## gas-phase reaction Zr(OH)₂F₂ + H₂O → Zr(OH)₃F + HF
collision-limit rate theory on ωB97M-V//ωB97X-D3(BJ) results
remark: this method missed its lab check on rates; no saddle was found, and the real rate may be far lower
upper bound on log10(reaction probability per collision) at 100 °C (high-pressure limit): -7.0
upper bound on log10(reaction probability per collision) at 200 °C (high-pressure limit): -5.5
upper bound on log10(reaction probability per collision) at 300 °C (high-pressure limit): -4.5
upper bound on log10(reaction probability per collision) at 400 °C (high-pressure limit): -3.8